We ran mBEEF on the (100) surface plane of tetragonal TaSiP (P4/nmm, #129) (6.8 Å film) and found that its density of states within about 0.2 eV of the Fermi level is 0.386 states/eV per atom.
We ran r2SCAN on the (100) surface plane of B19 PdTi (Pmma, #51) (13.6 Å film) and found that its density of states within about 0.2 eV of the Fermi level is 1.205 states/eV per atom.